Simulation summary

At the DFT-r2SCAN level, a (100) slab of MgCu2-type GdAl2 shows a surface energy of 1.42 J/m2.
At the Boltzmann equation in r²SCAN level, orthorhombic dicalcium silicide (Pnma, no. 62) shows a share of the lattice thermal conductivity that is tunnelling between modes at 300 K by the Boltzmann equation in r2SCAN of 11.74 %, a ratio of the lattice thermal conductivity in r2SCAN at 300 K in the best direction to that in the worst of 1.14, a lattice thermal conductivity in r2SCAN at 300 K in the worst direction of 2.23 W/(m K), a mean width of the phonons, as a share of their frequency, in r2SCAN at 300 K of 2.1 % and a mean lattice thermal conductivity at 300 K by the Boltzmann equation in r2SCAN of 2.42 W/(m K).
According to DFT-r2SCAN, sodium aluminum dioxide (Pna2_1, no. 33) has a lattice thermal conductivity along a at 300 K by the Boltzmann equation in r2SCAN of 7.52 W/(m K), a lattice thermal conductivity along b at 300 K by the Boltzmann equation in r2SCAN of 10.76 W/(m K), a lattice thermal conductivity along c at 300 K by the Boltzmann equation in r2SCAN of 8.72 W/(m K), a free path beyond which half of the heat is carried at 300 K by the Boltzmann equation in r2SCAN of 57.5 nm, a mean lattice thermal conductivity with one isotope of each element at 300 K by the Boltzmann equation in r2SCAN of 9.02 W/(m K) and a share of the heat-carrying phonons' scattering that is by four-phonon collisions at 300 K by the Boltzmann equation in r2SCAN of 8.0 %.
At the r²SCAN+rVV10 level, gold trisulfide (Fdd2, no. 43) shows a formation energy of 0.16 eV/atom.
At the DFT-HSE06 level, Ca2ZnAsN (P4/mmm) shows a density of 4.19 g/cm³ and an energy above competing phases of 76 meV/atom.
At the DFT-r2SCAN level, a (001) slab of Zn2Al2S5 (C2, no. 5) shows a surface energy of 0.52 J/m2.
At the DFT-r2SCAN level, MgZr2Ag (P4mm, no. 99) shows a volume of 21.2 Å³/atom.
At the DFT-r2SCAN level, MgAl10O16 (Cm) shows a density of 3.64 g/cm³, an energy above competing phases of 72 meV/atom and a cohesive energy of 6.30 eV/atom.
At the DFT-r2SCAN level, Sc3SbSe2 (P-3m1, no. 164) shows a formation energy of -1.57 eV/atom.
According to DFT-r2SCAN, SnGeO4 (I-4, no. 82) has a formation energy of -1.58 eV/atom.
According to DFT-r2SCAN, Cs4RuO5 (C2, no. 5) has a bulk modulus of 27 GPa.
At the DFT-HSE06 level, Bi12RuO20 (I23, no. 197) shows a computed least direct gap of 2.08 eV.
At the r²SCAN+rVV10 level, Zr3O3N2 (Cmcm, no. 63) shows a computed Kane energy of the transition across the least direct gap of 0.56 eV.
According to DFT-r2SCAN, a (001) slab of CoPtAl (Cmcm, no. 63) has a work function of 4.34 eV.
According to DFT-r2SCAN, BaAl2Sb2O7 (R32, no. 155) has a shear modulus of 25 GPa and a Young's modulus of 65 GPa.
At the r²SCAN+rVV10 level, Cs3ErTe3 (C2/m, no. 12) shows a volume of 51.6 Å³/atom.